First-principles data

formula, space group, system, theory, remark, result
TaV2Si6, "C222, orthorhombic", "(001) face, film thickness 12.8 Å", HSE, -, theoretical band gap 0.00 eV
CdZnSnPbAs4, "I-4, tetragonal", -, PBEsol+D3(BJ), -, theoretical band gap 0.00 eV
NbNi4, Imma, "(100) surface, 7.6 Å film", BEEF-vdW, -, density of states within about 0.2 eV of the Fermi level 0.993 states/eV per atom
Zn2Si2As3Sb, C2, "Ge substituting for Sb, 1 in 4", mBJ, "doubtful: the moment doesn't fit the electron count, so bands are partly filled on this k-mesh", net spin moment of the cell 0.811 μB; largest spin moment on one atom 0.191 μB
BaGa3Al, -, "(100) film, about 11 Å thick, with Sn for the outermost Al", HSE, doubtful, density of states within about 0.2 eV of the Fermi level 0.315 states/eV per atom
BaV2P2, I4/mmm, "Mo substituting for V, 1 in 10", LDA, -, density of states within about 0.4 eV of the Fermi level 0.673 states/eV per atom
Y2ScGa6, "P-31m, trigonal", -, GGA-PBEsol, -, lattice constant a 7.315 Å; lattice constant c 3.704 Å
Cs3RbBr4, "I4/mmm, tetragonal", "neutral bromine interstitial (Br_i), 32-atom simulation cell", GGA-PBEsol, -, theoretical widest gap near the Fermi level 2.648 eV; theoretical gap between filled and empty levels 0.254 eV
In15Ga9Te12As2Se10, "Cm, monoclinic", widely separated impurity pair, r2SCAN+rVV10, -, theoretical gap between filled and empty levels 0.000 eV
CdZn3S2Te2, "P-4m2, tetragonal", "arsenic substitutional on sulfur (AsS), 1 of 8 replaced", HSE, doubtful: it includes the strain energy of another functional's geometry, substitution energy 2.25 eV
Co8Ni, "I4/mmm, tetragonal", -, GGA-PBEsol, -, density of states within about 0.4 eV of the Fermi level 1.130 states/eV per atom; spin polarisation near the Fermi level -62.38 %; largest spin moment on one atom 1.677 μB
InS, Pnnm, "Rh substituting for In, 1 in 16", HSE, -, substitution energy 1.15 eV
ScCd3InO6, "R3m, rhombohedral", -, DD-RSH-CAM, -, theoretical widest gap near the Fermi level 2.629 eV; theoretical gap between filled and empty levels 2.629 eV
BaMgAu2Zn2, "C2/m, monoclinic", "neutral vacant zinc site (VZn), 24-atom simulation cell", GGA-PBEsol, -, density of states within about 0.4 eV of the Fermi level 0.433 states/eV per atom
Pd4Pt4In, "I4/mmm, tetragonal", -, r²SCAN, -, elastic Debye temperature 262.6 K
Cr2Fe5, "I4/mmm, tetragonal", -, MEAM (force field), -, volume 11.8 Å³/atom